interstitial hydrogen near the 4H-SiC(1-100)/SiO2 interface, z = 1.8 Å into a-SiO2 (z = 0 at interface 2), nearest bonded atoms 1 O at q = +1 and 1 C at q = -1 | HISS (remark: one site in one model; the H stays a proton, with its electrons on the stack's own atoms; the same calculation in HSE06 missed its lab check) | +1/0 trap level above the valence band edge of 4H-SiC 1.13 eV